{"formula": "CaNi4O8", "sg": "#166", "xc": "DFT (r2SCAN)", "average volume per atom [Å³/atom]": 11.9}
{"formula": "CaTiP2O8", "sg": "#12", "xc": "DFT (PBEsol)", "average volume per atom [Å³/atom]": 12.2}
{"formula": "ZrTi2PdSi4", "sg": "Pm", "xc": "PET-OMAD-S (machine-learned potential)", "average volume per atom [Å³/atom]": 15.2}
{"formula": "NaGaTe2", "sg": "#115", "case": "+1% equibiaxial strain in (001)", "xc": "hybrid DFT (HSE06)", "average volume per atom [Å³/atom]": 34.7}
{"formula": "Mo5Co", "sg": "C2/m", "xc": "DFT (PBEsol)", "average volume per atom [Å³/atom]": 14.6}
{"formula": "TiAl7", "sg": "#225", "case": "+2% equibiaxial strain in (001)", "xc": "EAM (force field)", "average volume per atom [Å³/atom]": 16.8}
{"formula": "Co2PtNi", "sg": "#51", "case": "pressurized to 8 GPa", "xc": "EAM (force field)", "average volume per atom [Å³/atom]": 11.3}
{"formula": "BaCa3Se4", "sg": "#74", "xc": "DFT (PBEsol)", "average volume per atom [Å³/atom]": 28.2}
{"formula": "VMo3S7Se", "sg": "#8", "case": "ε_[001] = -3%, uniaxial", "xc": "HSE06+D3(BJ)", "average volume per atom [Å³/atom]": 16.3}
{"formula": "Zr6CrSb2", "sg": "#189", "xc": "r²SCAN+rVV10", "average volume per atom [Å³/atom]": 21.3}
{"formula": "Bi4As2Te3", "sg": "#164", "xc": "SevenNet-l3i5+D3(BJ) (machine-learned potential)", "average volume per atom [Å³/atom]": 30.2}
{"formula": "SiTe2", "sg": "#205", "case": "ε_[111] = -1.6%, uniaxial", "xc": "DFT (PBEsol)", "average volume per atom [Å³/atom]": 25.1}